Calculated properties

| compound | space group | functional | incompressibility [GPa] |
|---|---|---|---|
| CdNTa3 | Cmcm | MACE-MPA-0 (machine-learned potential) | 187 |